Calculated properties

Pb2CdBr6 (space group P-31m, trigonal), -1.5% uniaxial strain parallel to [11-20]
functional: DSH
computed band-gap energy: 4.39 eV

BaLuLiTe3 (space group P21/m, monoclinic)
functional: HSE06 hybrid DFT
formation enthalpy: -1.65 eV atom⁻¹

ordered NbSe0.75S1.25 (space group Cm, monoclinic), ordering with Cm symmetry, 50% of pairs unlike
functional: r2SCAN+D3(BJ)
calculated density: 5.215 g/cm^3
mean nearest-neighbor separation: 2.500 angstrom
unit-cell parameter a: 11.82 angstrom
b: 6.834 angstrom
unit-cell parameter c: 6.063 angstrom
interaxial angle β in the conventional cell: 90.29 deg

Sr2LaRuO6 (space group P-1, triclinic)
functional: DFT (PBEsol)
magnetic moment: 0.30 Bohr magnetons per atom

Ni5PbSi (space group P4/mmm, tetragonal), same cell size and shape as Ni5GeSi
functional: WC
electronic density of states near the Fermi level (within about 0.2 eV): 0.213 states/eV per atom

La4PdAg3 (space group Pmm2, orthorhombic), (001) plane strained biaxially by -1.5%
functional: r2SCAN meta-GGA
cell volume per atom: 27.8 Å3/atom

RhTeCl (space group C2/m)
functional: r2SCAN+rVV10
reciprocal of the direction-averaged inverse hole effective mass: 1.225 mₑ

CdCo2AsP (space group I4mm)
functional: AM05
electronic density of states near the Fermi level (within about 0.2 eV): 0.685 states/eV per atom
spin polarisation near the Fermi level: -3.54 %
highest spin moment of any atom: 0.118 Bohr magnetons

ordered VPtS3Te0.5Se0.5 (space group P1, triclinic)
functional: PBEsol+DMFT
highest long-lived on-site d-electron moment in the paramagnetic (PM) phase: 1.181 Bohr magnetons
largest equal-time local magnetic moment of any d shell: 1.988 Bohr magnetons
quasiparticle mass enhancement 1/Z: 2.864

LiSr2AgP2 (space group Pmmn, orthorhombic)
functional: GW (G0W0 from r2SCAN)
computed band-gap energy: 1.57 eV

C5H4N2O2 (space group P21/m, monoclinic)
functional: HSE06+D3(BJ)
remark: doubtful
reciprocal of the direction-averaged inverse hole effective mass: 6.685 mₑ

Li2MgCl2Br2 (space group Cmmm, orthorhombic)
functional: vdW-DF2
cell volume per atom: 22.5 Å3/atom